First-principles data

r²SCAN gives O-covered fluorite CoSi₂(100) (Si-terminated substrate, 15.9 adatoms per nm², randomly placed and annealed) (mean of 2 samples, 113 Å² surface cell) (remark: the bare face reconstructs in this cell) an average interfacial Co-O bond length (added atoms to substrate) of 2.04 Å and an average interfacial Si-O bond length (added atoms to substrate) of 1.68 Å.